{"compound": "gaseous SnI4", "system": "name: tin tetraiodide", "method": "binary-encounter-Bethe (BEB) theory on G0W0 levels//ωB97X-D3(BJ)", "remark": "this method missed its lab check", "maximum total electron-impact ionization cross section [Å²]": 25.8}
{"compound": "gaseous SiMe2(OSiMe3)2", "system": "name: octamethyltrisiloxane", "method": "binary-encounter-Bethe (BEB) theory on G0W0 levels//ωB97X-D3(BJ)", "remark": "this method missed its lab check", "maximum total electron-impact ionization cross section [Å²]": 38.4}
{"compound": "gaseous MnCl(CO)2", "system": "name: dicarbonylchloromanganese", "method": "binary-encounter-Bethe (BEB) theory on G0W0 levels//ωB97X-D3(BJ)", "remark": "not checked against measurements", "maximum total electron-impact ionization cross section [Å²]": 13.3, "electron energy at the ionization cross section maximum [eV]": 86}
{"compound": "gaseous TeH(NiPr2)", "system": "name: (diisopropylamido)hydridotellurium", "method": "binary-encounter-Bethe (BEB) theory on Hartree-Fock orbitals with an ωB97M-V threshold", "remark": "this method missed its lab check", "maximum total electron-impact ionization cross section [Å²]": 23.7}
{"compound": "gaseous GeH3(SH)", "system": "name: (sulfanyl)germane", "method": "binary-encounter-Bethe (BEB) theory on G0W0 levels//ωB97X-D3(BJ)", "remark": "this method missed its lab check", "maximum total electron-impact ionization cross section [Å²]": 9.17}
{"compound": "gaseous B(vinyl)2", "system": "name: divinylboron", "method": "binary-encounter-Bethe (BEB) theory on Hartree-Fock orbitals with an ωB97M-V threshold", "remark": "this method missed its lab check", "maximum total electron-impact ionization cross section [Å²]": 11.8}
{"compound": "gaseous Cr(C6H6)(CO)2", "system": "name: (benzene)dicarbonylchromium", "method": "binary-encounter-Bethe (BEB) theory on G0W0 levels//ωB97X-D3(BJ)", "remark": "not checked against measurements; a ground state's spin is unsure", "maximum total electron-impact ionization cross section [Å²]": 25.2, "electron energy at the ionization cross section maximum [eV]": 80}
{"compound": "gaseous Mo(CO)5(NMe3)", "system": "name: pentacarbonyl(trimethylamine)molybdenum", "method": "binary-encounter-Bethe (BEB) theory on Hartree-Fock orbitals with an ωB97M-V threshold", "remark": "not checked against measurements", "maximum total electron-impact ionization cross section [Å²]": 28.3, "electron energy at the ionization cross section maximum [eV]": 86}
{"compound": "gaseous PO(OMe)2", "system": "name: dimethoxooxophosphorus", "method": "binary-encounter-Bethe (BEB) theory on G0W0 levels//ωB97X-D3(BJ)", "remark": "this method missed its lab check", "maximum total electron-impact ionization cross section [Å²]": 13.6}
{"compound": "gaseous P(OEt)2", "system": "name: diethoxophosphorus", "method": "binary-encounter-Bethe (BEB) theory on Hartree-Fock orbitals with an ωB97M-V threshold", "remark": "this method missed its lab check", "maximum total electron-impact ionization cross section [Å²]": 16.3}
{"compound": "gaseous GeF4(NMe3)", "system": "name: tetrafluoro(trimethylamine)germanium", "method": "binary-encounter-Bethe (BEB) theory on Hartree-Fock orbitals with an ωB97M-V threshold", "remark": "this method missed its lab check", "maximum total electron-impact ionization cross section [Å²]": 15.1}
{"compound": "gaseous Zn(EtCp)", "system": "name: (ethylcyclopentadienyl)zinc", "method": "binary-encounter-Bethe (BEB) theory on G0W0 levels//ωB97X-D3(BJ)", "remark": "this method missed its lab check", "maximum total electron-impact ionization cross section [Å²]": 20.9}